First-principles data

Calculations on P on S's site in GeSiS4 [I-4] with the study of a defect (r2SCAN, against HSE06's band edges) yield a defect formation energy E_f (EF at midgap, most favorable chemical potentials) of 1.41 eV.
With the study of a defect (r2SCAN, against HSE06's band edges), we obtain for vanadium on the In site in zincblende InP a defect formation energy E_f (EF at midgap, most favorable chemical potentials) of 1.41 eV.
With the study of a defect (r2SCAN, against HSE06's band edges), we obtain for interstitial N in In3GaO6 [Ia-3] a defect formation energy E_f (EF at midgap, most favorable chemical potentials) of 4.30 eV and an interstitial E_f at EF = Eg/2 (elemental chemical potential) of 3.27 eV.
Calculations on Li_{i} in monoclinic HfGe2O6 [C2/c] with the study of a defect (r2SCAN, against HSE06's band edges) yield a defect formation energy E_f (EF at midgap, most favorable chemical potentials) of -0.82 eV and an interstitial E_f at EF = Eg/2 (elemental chemical potential) of -3.13 eV.
Calculations on Ag on Zn's site in HgZn3O4 [Pmn21] with the study of a defect (r2SCAN, against HSE06's band edges) yield a defect formation energy E_f (EF at midgap, most favorable chemical potentials) of 1.46 eV and a defect formation energy E_f (most stable site, EF at mid-gap, growth conditions favoring the defect) of 1.46 eV.
Calculations on Ag_{Cd} in monoclinic CdSnSbP [Cc] with the study of a defect (r2SCAN+rVV10, against HSE06's band edges) yield a defect formation energy E_f (EF at midgap, most favorable chemical potentials) of 0.67 eV.
With the study of a defect (r2SCAN, against HSE06's band edges), we obtain for Mg on In's site in AgInS2 [Pna21] a defect formation energy E_f (EF at midgap, most favorable chemical potentials) of 0.46 eV.
With the study of a defect (r2SCAN, against HSE06's band edges), we obtain for H_{i} in monoclinic Ba6Ge2O [P2_1/c] a defect formation energy E_f (EF at midgap, most favorable chemical potentials) of -0.16 eV.
Calculations on Bi_{Si} in tetragonal AgCuHgSiSe4 [I-4] with the study of a defect (r2SCAN, against HSE06's band edges) yield a defect formation energy E_f (EF at midgap, most favorable chemical potentials) of 1.28 eV.
Calculations on Fe_{i} in beta-SiB3 with the study of a defect (r2SCAN, against HSE06's band edges) yield a defect formation energy E_f (EF at midgap, most favorable chemical potentials) of 1.49 eV and an interstitial E_f at EF = Eg/2 (elemental chemical potential) of 0.96 eV.
Calculations on In_{Si} in monoclinic Ag2CdSiSe3S [Cm] with the study of a defect (r2SCAN+rVV10, against HSE06's band edges) yield a defect formation energy E_f (EF at midgap, most favorable chemical potentials) of 0.34 eV and a defect formation energy E_f (most stable site, EF at mid-gap, growth conditions favoring the defect) of 0.34 eV.
With the study of a defect (r2SCAN+rVV10, against HSE06's band edges), we obtain for Fe_{Ga} in tetragonal Ga4SnSb2Se [I-42m] a defect formation energy E_f (EF at midgap, most favorable chemical potentials) of 2.05 eV.
Calculations on interstitial H in Sn2O3 [R-3] with the study of a defect (r2SCAN+rVV10, against HSE06's band edges) yield a defect formation energy E_f (EF at midgap, most favorable chemical potentials) of 1.59 eV.
Calculations on Bi on Hf's site in Ba4HfO6 [R-3c] with the study of a defect (r2SCAN, against HSE06's band edges) yield a defect formation energy E_f (EF at midgap, most favorable chemical potentials) of -0.19 eV.
With the study of a defect (r2SCAN+rVV10, against HSE06's band edges), we obtain for Mn_{i} in hexagonal WSe2 [P6_3/mmc] a defect formation energy E_f (EF at midgap, most favorable chemical potentials) of 2.74 eV and an interstitial E_f at EF = Eg/2 (elemental chemical potential) of 1.80 eV.
Calculations on Ga on Zn's site in Zn4Ta2O9 [P-3c1] with the study of a defect (r2SCAN, against HSE06's band edges) yield a defect formation energy E_f (EF at midgap, most favorable chemical potentials) of -0.46 eV.
With the study of a defect (r2SCAN+rVV10, against HSE06's band edges), we obtain for H_{i} in orthorhombic SbAsS3 [Pnma] a defect formation energy E_f (EF at midgap, most favorable chemical potentials) of 0.89 eV.
With the study of a defect (r2SCAN+rVV10, against HSE06's band edges), we obtain for P_{Te} in monoclinic BiSb7Te12 [C2/m] a defect formation energy E_f (EF at midgap, most favorable chemical potentials) of 0.39 eV.
Calculations on interstitial Si in Pb3TiO5 [P21] with the study of a defect (r2SCAN, against HSE06's band edges) yield a defect formation energy E_f (EF at midgap, most favorable chemical potentials) of 2.54 eV and an interstitial E_f at EF = Eg/2 (elemental chemical potential) of -1.85 eV.
Calculations on Ni_{i} in wurtzite CdSe [P6_3mc] with the study of a defect (r2SCAN, against HSE06's band edges) yield a defect formation energy E_f (EF at midgap, most favorable chemical potentials) of 1.19 eV and an interstitial E_f at EF = Eg/2 (elemental chemical potential) of 1.19 eV.
With the study of a defect (r2SCAN+rVV10, against HSE06's band edges, with one trapped carrier's self-interaction removed), we obtain for Li_{Mg} in tetragonal ordered MgTe0.25Se0.5S0.25 [P-4m2] a defect formation energy E_f (EF at midgap, most favorable chemical potentials) of 0.33 eV.
Calculations on H_{i} in uzonite (As4S5) with the study of a defect (r2SCAN+rVV10, against HSE06's band edges) yield a defect formation energy E_f (EF at midgap, most favorable chemical potentials) of 1.32 eV.
Calculations on Ar_{i} in triclinic ordered Ga1.75Al0.25O3 [P-1] with the study of a defect (r2SCAN, against HSE06's band edges) yield a defect formation energy E_f (EF at midgap, most favorable chemical potentials) of 6.86 eV and an interstitial E_f at EF = Eg/2 (elemental chemical potential) of 6.86 eV.
With the study of a defect (r2SCAN+rVV10, against HSE06's band edges, with one trapped carrier's self-interaction removed), we obtain for Sb_{Te} in monoclinic Cd2ZnTe3 [Cc] a defect formation energy E_f (EF at midgap, most favorable chemical potentials) of 0.49 eV and a defect formation energy E_f (most stable site, EF at mid-gap, growth conditions favoring the defect) of 0.42 eV.
Calculations on interstitial Zn in Ag2Ga2Se3S [C2] with the study of a defect (r2SCAN, against HSE06's band edges) yield a defect formation energy E_f (EF at midgap, most favorable chemical potentials) of 2.10 eV and an interstitial E_f at EF = Eg/2 (elemental chemical potential) of 0.93 eV.
Calculations on F_{i} in tetragonal MgBeSn2As4 [I-4] with the study of a defect (r2SCAN+rVV10, against HSE06's band edges) yield a defect formation energy E_f (EF at midgap, most favorable chemical potentials) of 2.02 eV and an interstitial E_f at EF = Eg/2 (elemental chemical potential) of -3.09 eV.
Calculations on Cr on Ti's site in LiNbO3-type ZnTiO3 [R3c] with the study of a defect (r2SCAN, against HSE06's band edges) yield a defect formation energy E_f (EF at midgap, most favorable chemical potentials) of 0.37 eV.
Calculations on H_{i} in orthorhombic Ag3SbS4 [Pmn2_1] with the study of a defect (r2SCAN, against HSE06's band edges) yield a defect formation energy E_f (EF at midgap, most favorable chemical potentials) of 0.95 eV.
Calculations on interstitial Co in BaSrO2 [R-3m] with the study of a defect (r2SCAN, against HSE06's band edges) yield a defect formation energy E_f (EF at midgap, most favorable chemical potentials) of 1.90 eV and an interstitial E_f at EF = Eg/2 (elemental chemical potential) of 1.90 eV.
Calculations on Na_{i} in trigonal Y2ScN3 [P-3m1] with the study of a defect (r2SCAN, against HSE06's band edges) yield a defect formation energy E_f (EF at midgap, most favorable chemical potentials) of 3.75 eV and an interstitial E_f at EF = Eg/2 (elemental chemical potential) of 3.75 eV.
Calculations on V_{O} in cubic perovskite SrSiO3 with the study of a defect (r2SCAN, against HSE06's band edges) yield a defect formation energy E_f (EF at midgap, most favorable chemical potentials) of -0.46 eV.
With the study of a defect (r2SCAN, against HSE06's band edges, with one trapped carrier's self-interaction removed), we obtain for Sr_{Ca} in orthorhombic Ca2SnO4 [Pbam] a defect formation energy E_f (EF at midgap, most favorable chemical potentials) of 0.37 eV.